Simulation summary

Q: What does PBEsol give for GeSi3 (space group R3m) (+1.5% biaxial strain in the (0001) plane)?
A: The min. optical phonon freq. at Γ (imag. as negative) is 89.94 1/cm.

Task: estimate the SevenNet-0 (machine-learned potential) result for SnPbTe₂ (space group Pmn2₁) (remark: doubtful: it includes the strain energy of another functional's geometry).
Answer: E_form -0.38 eV atom⁻¹

Task: estimate the PBE+U result for GdMn8Fe4 (space group I4/mmm).
Answer: maximum local spin moment 6.990 Bohr magnetons

Q: What does PBE give for SnSi3O8 (space group Cmmm) (+2% biaxial strain in the (001) plane)?
A: The length of lattice vector a is 6.216 Å, the unit cell dimension b is 6.416 Å, the unit-cell edge length c is 5.644 Å, the ρ_calc is 4.883 g/cm^3, the average nearest-neighbor distance ⟨d_NN⟩ is 1.818 Å and the minimum first-shell coordination distance d_min of O is 1.772 Å.

Q: What does LDA give for Zr₂FeBiTe₂ (space group P-4m2) (+3% biaxial strain in the (001) plane)?
A: The density of states within about 0.2 eV of the Fermi energy is 0.871 states/eV per atom, the electron spin polarization in an energy window around E_F is -30.28 % and the maximum local spin moment is 2.269 Bohr magnetons.

Q: What does PBEsol give for HfZrPdPtSi2 (space group Pmc21)?
A: The length of lattice vector a is 3.866 Å, the unit cell dimension b is 7.533 Å, the unit-cell edge length c is 6.551 Å, the ρ_calc is 10.92 g/cm^3, the average nearest-neighbor distance ⟨d_NN⟩ is 2.553 Å and the minimum first-shell coordination distance d_min of Pd is 2.453 Å.

Q: What does PBEsol give for In₄Al₂N₃As₃ (space group Pmm2) (-1% biaxial strain in the (001) plane)?
A: The longest As–X distance (X = first-shell neighbor) is 2.603 Å and the lattice strain Δd/d_0 of the (001) planes is 1.468 %.

Q: What does bond-order (force field) give for Cd3Se2Te (space group Cmc21) (-3.6% uniaxial strain along [100], other dimensions held)?
A: The min. optical phonon freq. at Γ (imag. as negative) is 50.83 1/cm.